Simulation summary

hexagonal Ti<sub>2</sub>AlN(0001) on top of hexagonal cadmium sulfide (10-10) by r2SCAN+rVV10 with HSE06 band edges (remark: this method failed a lab check: a barrier's change between two metals on one substrate) => Schottky barrier to the conduction band 0.22 eV, Schottky barrier to the valence band 1.97 eV
tetragonal Pd<sub>4</sub>Se(110) on top of tetragonal Si<sub>3</sub>Ge(112) [diamond structure (110)] by r2SCAN+rVV10 with HSE06 band edges (remark: this method failed a lab check: a barrier's change between two metals on one substrate) => Schottky barrier to the conduction band 0.47 eV, Schottky barrier to the valence band 0.36 eV
YGe in contact with zinc telluride (001) by r2SCAN with HSE06 band edges (remark: this method failed its lab check) => Schottky barrier to the conduction band 0.78 eV, Schottky barrier to the valence band 1.18 eV
tetragonal Nb<sub>4</sub>O<sub>5</sub>(201) on top of hexagonal tungsten diselenide (0001) by r2SCAN+rVV10 with HSE06 band edges (remark: this method failed a lab check: a barrier's change between two metals on one substrate) => Schottky barrier to the conduction band 0.27 eV, Schottky barrier to the valence band 1.15 eV